Computed values

Within transition-state theory on optB88-vdW//r²SCAN+rVV10, the reaction O-H* + Ru(EtCp)2 → O-Ru(EtCp)* + EtCpH (Ru(EtCp)2 = bis(ethylcyclopentadienyl)ruthenium) at a full inhibitor layer of aniline (bound by aniline + OH* → C6H6N* + H2O; 2.3 per nm²) on hydroxylated monoclinic ZrO2(-111), with 4.5 bridging OH per nm² (1.33 nm² cell, gas at 10 Pa) (remark: not checked against measurements; from a constrained structure, not a true saddle; with estimated vibrations) is found to have an Arrhenius activation energy of the reaction from the adsorbed state at 250 °C of 1.75 eV, a common logarithm of the forward reaction rate coefficient (per second, from the adsorbed state) at 250 °C of -4.3 and a log10 of the reactive sticking probability at 250 °C of -12.0.

a Si3≡Si• dangling bond near the Al2O3/Si(001) interface (0.9 Å into the Si from interface 1, the upper (001) face of Si against Al2O3, total charge 0, reaction: Si• + H2O → Si-OH + H) was studied in DFT-r2SCAN (remark: one path at one site in one model; the bonds that change differ from those named; the released atom ends up bonded, not free; only H's modes are counted; not checked against measurements), where its zero-point energy contribution to the forward reaction barrier for hydrogen (¹H) equals -0.198 eV, its forward-barrier shift from zero-point motion with deuterium equals -0.140 eV, its ZPE(transition state) − ZPE(final state) for hydrogen equals -0.111 eV, its change in reverse barrier height due to zero-point energy, D case equals -0.078 eV, its reaction-energy shift from zero-point motion for ¹H equals -0.087 eV and its ΔZPE of reaction for D equals -0.062 eV.

AlH2Br adsorbed on the Al-terminated Al3Ti(110) surface was studied in rev-vdW-DF2, where its ΔZPE of adsorption equals 0.05 eV, its net Bader charge of the adsorbate equals -1.22 e, its adsorbate-induced work function change, one adsorbate per 1.4 nm² equals 0.41 eV and its maximum harmonic vibrational wavenumber of the adsorbate equals 1309 cm^-1.

Within r²SCAN on HSE06 geometries, the Si_Al–V_Al complex in corundum (Al2O3) (charge +1, spin 3/2, about C3 symmetry, nucleus: Al with 6 O at 1.80 to 2.07 Å, 1.94 Å from the atom with the most spin, mean of 3 alike) (remark: the ground state is unsure; the isotropic part lacks core polarization) is found to have a ²⁷Al Fermi contact coupling A_iso of -5.29 MHz and a ²⁷Al anisotropic hyperfine constant b (A∥ = a + 2b) of 0.40 MHz.